Q: What does PBE0-D3(BJ) give for gaseous HfCl3(NHiPr)?
A: The shortest Hf-Cl distance (centre to ligand) is 2.321 Å, the longest Hf-Cl distance (centre to ligand) is 2.332 Å, the Hf-N distance (centre to ligand) is 1.968 Å, the intrinsic atomic orbital charge on the central Hf is 1.28 e and the Bader charge on the central Hf is 2.43 e.

Q: What does RPBE//rev-vdW-DF2 give for the reaction CC(O)CHC(CF3)O* → CHC(CF3)O* + CCO* on Ru(0001) (remark: not checked against measurements)?
A: The reaction energy (each species adsorbed separately) is -0.83 eV.

Q: What does rev-vdW-DF2//r²SCAN+rVV10 give for the reaction Zn* + F* + SiI4(g) → ZnI* + SiFI3(g) at a top Zn atom (originally bonded to 4 F and 1 O) on fluorinated wurtzite ZnO(10-10) with 11.9 F/nm² (periodic surface cell, 1.34 nm² in area) (remark: not checked against measurements; the surface is metastable, as it has a lower form)?
A: The reaction energy of the ligand's uptake is -1.34 eV.

Task: estimate the rev-vdW-DF2//r²SCAN+rVV10 result for Hf(MeCp)2Me(OMe) adsorbed on amorphous Si2N2O with 1.7 NH2, 3.4 OH and 3.4 NH per nm² (molecular adsorption, coverage 0.85 nm⁻²) (remark: not checked against measurements; one small patch, and a learned potential made the glass; the surface is metastable, as it has a lower form).
Answer: adsorption energy (negative if bound) -1.01 eV